Computed values

| Compound | Space group | Case | Theory | Remark | Result | observed |
|---|---|---|---|---|---|---|
| TaNb₂Cu₂Al₇ | Cm | - | vdW-DF3-opt1 | - | volume 15.3 Å³ per atom | - |
| Zr4Ir4Si3Ge | Pm | - | r2SCAN meta-GGA | - | lattice constant a 6.580 Å; lattice constant b 3.979 Å; lattice constant c 7.438 Å; density 11.01 g/cm³; mean distance to the nearest neighbour 2.570 Å; β of the conventional cell 90.19 ° | - |
| HfSn₄S₄Se₆ | P3m1 | - | PET-OMat-S+D3(BJ) (machine-learned potential) | - | shear modulus (Hill average) 18.45 GPa; Young's modulus (Hill average) 46.06 GPa; elastic constant C11 108.4 GPa; elastic constant C12 31.39 GPa; elastic constant C13 12.30 GPa; elastic constant C33 23.77 GPa | - |
| LiYTi₂O₆ | R3 | uniaxially strained by +1% along [11-20] | GLLB-SC | doubtful | mean electron mass 2.08 electron masses | - |
| Y₅C | R-3m | - | DFT (PBEsol) | - | energy of formation -0.14 eV per atom | - |
| HfZr2Ru4Ge2Si2 | Immm | - | optB88-vdW | - | density of states within about 0.4 eV of the Fermi level 0.625 states/eV per atom | - |
| Zr₂WRu₃Si₃ | Amm2 | biaxially strained by -3% in the (001) plane | MACE-MPA-0 (machine-learned potential) | - | volume 14.8 Å³ per atom | - |
| CoPt₂PdSi₄ | Pm | - | PET-OMat-S (machine-learned potential) | - | bulk modulus 171 GPa | - |
| LaIrSbO₆ | P312 | biaxially strained by -3% in the (0001) plane | PBEsol+SOC | - | calculated band gap 0.00 eV | - |
| OsP₄ (osmium tetraphosphide) | C222₁ | - | HSE12 | - | calculated band gap 1.68 eV | OsP4 (r, CdP4 type, P21/c): band gap = 0.4 eV (powder, 300 to 500 K, thermal gap, twice the resistivity activation energy, resistivity vs temperature) |
| Ru₅Co₇ | P3m1 | - | r2SCAN meta-GGA | - | density of states within about 0.4 eV of the Fermi level 1.004 states/eV per atom; spin polarisation near the Fermi level -28.87 %; largest spin moment on one atom 1.900 μB | - |
| ordered Fe₃Al₀.₅Ga₀.₅Si₂ | P6/mmm | - | HISS | - | calculated band gap 0.00 eV | - |